Within LAK on r²SCAN geometries, an In atom (bonded to 5 O at 2.05 to 2.32 Å) in amorphous In-Zn oxide (In:Zn = 1:1) (defect-free, quenched sample 6) (remark: such values missed their lab check, which had only other elements; a learned potential made the glass) is found to have a ¹¹⁵In NMR quadrupolar coupling parameter C_Q of 241 MHz.
An In atom (bonded to 5 O; 3.45 Å from the defect) at interstitial H (charge -1; as H on metal; nearest metals Ga at 1.6 Å, Zn at 1.8 Å, In at 2.5 Å, Zn at 2.7 Å and Ga at 3.1 Å) in amorphous In-Ga-Zn oxide (In:Ga:Zn = 4:1:1) was studied in LAK on r²SCAN geometries (remark: such values missed their lab check, which had only other elements; a learned potential made the glass; usually not the lowest form at this charge; includes a lasting rearrangement of the glass; the sign means little, as η is near 1), where its ¹¹⁵In NMR quadrupolar coupling parameter C_Q equals 182 MHz.
Within r2SCAN, an In atom (bonded to 5 O; 3.42 Å from the defect) at interstitial H (charge +1; as a hydroxyl; nearest metals Zn at 2.5 Å, Zn at 2.6 Å, Ga at 3.3 Å, Zn at 3.4 Å and In at 3.4 Å) in a-InGaZnO<sub>4</sub> at a low density of 5.24 g/cm³ (remark: such values missed their lab check, which had only other elements; a learned potential made the glass; includes a lasting rearrangement of the glass) is found to have a ¹¹⁵In NMR quadrupolar coupling parameter C_Q of 212 MHz and a quadrupole asymmetry parameter η of 0.83.
Within r2SCAN, an In atom (with a share of the trapped electrons; neighbours O at 2.13, 2.16, 2.19, 2.35 and 2.37 Å; nearest metal In at 3.14 Å; 1.92 Å from the defect) at an O vacancy (charge 0; the missing O was bonded to 4 In; nearest metals In at 1.7 Å, In at 1.9 Å, In at 2.3 Å, In at 2.4 Å and Ga at 3.5 Å) in amorphous ternary oxide containing indium and gallium in a mole ratio of 2 to 1 (remark: such values missed their lab check, which had only other elements; a learned potential made the glass; it may ionize in a larger cell) is found to have a ¹¹⁵In NMR quadrupolar coupling parameter C_Q of 219 MHz and a quadrupole asymmetry parameter η of 0.63.
Within LAK on r²SCAN geometries, an In atom (bonded to 6 O at 2.14 to 2.29 Å) in amorphous ternary oxide containing indium and gallium in a mole ratio of 3 to 1 (quenched structure 7, no defects) (remark: such values missed their lab check, which had only other elements; a learned potential made the glass; the sign means little, as η is near 1) is found to have a ¹¹⁵In NMR quadrupolar coupling parameter C_Q of 147 MHz.
An In atom (bonded to 6 O; 3.15 Å from the defect) at an O vacancy holding two H (charge 0; as two H on metals; the missing O was bonded to 1 Ga and 2 Zn; nearest metals Ga at 1.9 Å, Zn at 1.9 Å, Zn at 2.1 Å, Zn at 3.1 Å and Ga at 3.3 Å) in non-crystalline In–Ga–Zn oxide with [In]:[Ga]:[Zn] = 1:1:2 was studied in LAK on r²SCAN geometries (remark: such values missed their lab check, which had only other elements; a learned potential made the glass; the sign means little, as η is near 1), where its ¹¹⁵In NMR quadrupolar coupling parameter C_Q equals 134 MHz.
An In atom (neighbours O at 2.03, 2.11, 2.11 and 2.12 Å; nearest metal Zn at 2.85 Å; 2.0 Å from the defect) at an O vacancy (charge +2; the missing O was bonded to 2 In, 1 Ga and 1 Zn; nearest metals In at 2.0 Å, Zn at 2.0 Å, In at 2.4 Å, Ga at 2.6 Å and Ga at 3.6 Å) in non-crystalline In–Ga–Zn oxide with [In]:[Ga]:[Zn] = 2:3:1 was studied in LAK on r²SCAN geometries (remark: such values missed their lab check, which had only other elements; a learned potential made the glass), where its ¹¹⁵In NMR quadrupolar coupling parameter C_Q equals -292 MHz and its quadrupole asymmetry parameter η equals 0.60.
An In atom (bonded to 6 O; 2.41 Å from the defect) at an O vacancy (charge +2; the missing O was bonded to 3 In and 1 Zn; nearest metals In at 2.1 Å, In at 2.4 Å, In at 2.7 Å, Zn at 2.8 Å and Zn at 3.4 Å) in non-crystalline In–Ga–Zn oxide with [In]:[Ga]:[Zn] = 2:1:3 was studied in LAK on r²SCAN geometries (remark: such values missed their lab check, which had only other elements; a learned potential made the glass; includes a lasting rearrangement of the glass), where its ¹¹⁵In NMR quadrupolar coupling parameter C_Q equals -165 MHz.
Within LAK on r²SCAN geometries, an In atom (bonded to 4 O; 3.45 Å from the defect) at an O vacancy (charge +2; the missing O was bonded to 2 In, 1 Ga and 1 Zn; nearest metals In at 2.1 Å, Zn at 2.3 Å, Ga at 2.5 Å, In at 2.7 Å and In at 3.4 Å) in non-crystalline In–Ga–Zn oxide with [In]:[Ga]:[Zn] = 4:2:3 (remark: such values missed their lab check, which had only other elements; a learned potential made the glass) is found to have a ¹¹⁵In NMR quadrupolar coupling parameter C_Q of -116 MHz.
An In atom (bonded to 6 O; to 5 O without the defect; 3.76 Å from the defect) at an O vacancy (charge 0; the missing O was bonded to 4 In; nearest metals In at 1.4 Å, In at 2.1 Å, In at 2.2 Å, In at 2.5 Å and In at 3.8 Å) in non-crystalline In–Ga–Zn oxide with [In]:[Ga]:[Zn] = 10:1:1 was studied in LAK on r²SCAN geometries (remark: such values missed their lab check, which had only other elements; a learned potential made the glass; it may ionize in a larger cell), where its ¹¹⁵In NMR quadrupolar coupling parameter C_Q equals 360 MHz.
Within r2SCAN, an In atom (bonded to 6 O; 3.60 Å from the defect) at an O vacancy (charge +2; the missing O was bonded to 3 In; nearest metals In at 2.3 Å, In at 2.5 Å, In at 3.2 Å, In at 3.6 Å and In at 3.7 Å) in amorphous ternary oxide containing indium and zinc in a mole ratio of 5 to 1 (remark: such values missed their lab check, which had only other elements; a learned potential made the glass; includes a lasting rearrangement of the glass) is found to have a ¹¹⁵In NMR quadrupolar coupling parameter C_Q of 138 MHz and a quadrupole asymmetry parameter η of 0.65.
An In atom (with a share of the trapped electrons; neighbours O at 2.10, 2.20, 2.27 and 2.29 Å; nearest metal In at 2.83 Å; 3.26 Å from the defect) at interstitial H (charge -1; as a hydroxyl; nearest metals In at 2.6 Å, In at 2.7 Å, In at 2.9 Å, In at 3.2 Å and In at 3.2 Å) in non-crystalline In<sub>2</sub>O<sub>3</sub> was studied in r2SCAN (remark: such values missed their lab check, which had only other elements; a learned potential made the glass; metals trap two of the electrons, and in HSE06 such forms are almost never as stable as charge +1; includes a lasting rearrangement of the glass), where its ¹¹⁵In NMR quadrupolar coupling parameter C_Q equals -225 MHz and its quadrupole asymmetry parameter η equals 0.30.